{"compound": "CdCu2SiSe2S2", "space_group": "C2", "method": "r2SCAN with spin–orbit coupling", "remark": "The undoped crystal's own electrons and holes change the coefficient by 10 μV/K or more up to 10¹⁸ per cm³ at 900 K, and the second set's often at heavier doping and lower temperature too. Those values hang on the gap, and on giving electrons and holes the same relaxation time. r2SCAN usually makes a gap too narrow. HSE06 gives these bands a gap of 1.85 eV", "undoped electrical conductivity over relaxation time along the best-conducting direction at 600 K [×10¹⁸ per Ω m s]": 0.00021, "undoped electrical conductivity over relaxation time along the best-conducting direction at 900 K [×10¹⁸ per Ω m s]": 0.013, "undoped σ/τ along the second-best conducting axis at 600 K [×10¹⁸ per Ω m s]": 0.00021, "undoped σ/τ along the second-best conducting axis at 900 K [×10¹⁸ per Ω m s]": 0.013, "σ/τ (no doping, third principal direction, T = 600 K) [×10¹⁸ per Ω m s]": 0.00018, "σ/τ (no doping, third principal direction, T = 900 K) [×10¹⁸ per Ω m s]": 0.011}
{"compound": "SrGeOS2", "space_group": "P2_12_12_1", "method": "DFT-r2SCAN", "cV(298 K) [kJ/(kg K)]": 0.441}
{"compound": "MgBe2S3", "space_group": "Cc", "method": "DFT-r2SCAN", "remark": "signs depend on the cell's orientation", "ionic contribution to the clamped EO tensor element r33 [pm/V]": -1.14, "ionic contribution to the clamped EO tensor element r11 [pm/V]": 0.67, "ionic contribution to the clamped EO tensor element r21 [pm/V]": -0.60, "ionic contribution to the clamped EO tensor element r62 [pm/V]": -0.57, "ionic contribution to the clamped EO tensor element r42 [pm/V]": 0.36, "ionic contribution to the clamped EO tensor element r51 [pm/V]": 0.35}
{"compound": "Ti2Ba3O6", "space_group": "I4/mmm", "method": "DFT-r2SCAN", "superconducting critical temperature Tc at μ* = 0.10 [K]": 0.13, "superconducting critical temperature Tc at μ* = 0.16 [K]": 0.00}